Simulation summary

According to r²SCAN, Sr3Sb2O6 in P-1 has a shear modulus of 26 GPa and a Young's modulus of 66 GPa. According to r²SCAN, sodalite-type Ca4Al6O12Te has a shear modulus of 31 GPa and a Young's modulus of 83 GPa.